Simulation summary

surface reaction Al(CH<sub>3</sub>)<sub>2</sub>(ads) + MoBr<sub>4</sub>(ads) → Al(CH<sub>3</sub>)<sub>2</sub>Br(ads) + MoBr<sub>3</sub>(ads) on Mo(110) by r2SCAN+rVV10//rev-vdW-DF2 (remark: the same calculation in rev-vdW-DF2 missed its lab check; only an estimate, as no saddle converged; a reactant or product has no intact minimum) => activation barrier from the separately adsorbed reactants 0.81 eV
reaction Ru(EtCp)2* + O* → Ru(cyclo[C(CH2CH3)CCHCHCH])(EtCp)* + OH* on Ru(10-15) by r2SCAN+rVV10//rev-vdW-DF2 (remark: the same calculation in rev-vdW-DF2 missed its lab check) => activation barrier from the separately adsorbed reactants 1.43 eV
reaction CH<sub>2</sub>CH* + O* → C<sub>2</sub>H<sub>2</sub>* + OH* on the Cu(111) surface by RPBE//rev-vdW-DF2 => activation barrier from the separately adsorbed reactants 0.91 eV
adsorbed MoBr<sub>4</sub> + adsorbed Si → adsorbed MoBr<sub>3</sub> + adsorbed SiBr on Si-terminated tetragonal MoSi<sub>2</sub>(112) by rev-vdW-DF2 (remark: this method missed its lab check; a lower path, on which other bonds change too, may exist) => activation barrier from the separately adsorbed reactants 0.94 eV